Computed values

Task: estimate the DFT-r2SCAN result for an O atom (bonded to 1 Ga and 2 Zn; 3.92 Å from the defect) at an O vacancy (charge +2; the missing O was bonded to 1 In, 1 Ga and 2 Zn; nearest metals Zn at 1.9 Å, Ga at 2.1 Å, Zn at 2.5 Å, In at 3.0 Å and Ga at 3.1 Å) in amorphous form of InGaZnO4 (remark: not checked against measurements; a learned potential made the glass; without the cell's charged background, about 0.2 eV higher per unit of positive charge; with the core hole its sign may differ).
Answer: initial-state O 1s binding energy relative to the average for oxygen in the defect-free film 0.29 eV and O 1s binding energy shift in the initial-state approximation, relative to the same atom without the defect -0.14 eV